zinc-blende AlP, point defect As_{Al}, charge state +2 | r2SCAN meta-GGA | radial distance R of the 4 nearest P atoms from As: 2.36 angstrom | As–P bond-stretching stiffness for each of the 4 P atoms closest to As: 5.6 eV/Å²